Calculations on wurtzite Al0.75Sc0.25N doped with 8.33% In on the cation sites (no applied stress, one SQS realization with cell contents Al32Sc12In4N48) with r²SCAN+rVV10 (remark: this method missed its lab check) yield an optical permittivity perpendicular to c of 4.97 and an optical permittivity along c of 5.19. Calculations on H migration by the interstitial mechanism in TaN [P-62m] with r²SCAN+rVV10 on rescaled r²SCAN geometries (remark: not checked against measurements) yield a migration barrier for diffusion in three dimensions (without zero-point energy) of 3.11 eV and a migration barrier for diffusion in three dimensions (with zero-point energy from r2SCAN) of 3.16 eV. Calculations on an O atom (bonded to 2 In and 2 Zn; 3.01 Å from the defect) at an O vacancy (charge +2; the missing O was bonded to 3 In and 2 Zn; nearest metals Zn at 2.2 Å, In at 2.4 Å, In at 2.4 Å, Zn at 2.4 Å and In at 2.6 Å) in amorphous In-Zn-O with In:Zn = 1:2 with LAK on r²SCAN geometries (remark: such values missed their lab check; a learned potential made the glass) yield a quadrupole coupling C_Q of ¹⁷O of 1.38 MHz. With ωB97X-D3(BJ), we obtain for gaseous HfCpBr⁻ (doublet, anion of: bromo(cyclopentadienyl)hafnium) a shortest Hf-C distance (center to ligand) of 2.461 Å, a longest Hf-C distance (center to ligand) of 2.583 Å, a Hf-Br distance of 2.553 Å and a Br-Hf-Cp angle of 178 degrees.